First-principles data

monoclinic Ni<sub>2</sub>Co<sub>2</sub>Ir<sub>4</sub>Al<sub>3</sub>Sc<sub>5</sub> (Pm, monoclinic) by r2SCAN -> mean distance from Sc to its 8 nearest neighbours 2.689 Å, mean distance from Al to its 8 nearest neighbours 2.673 Å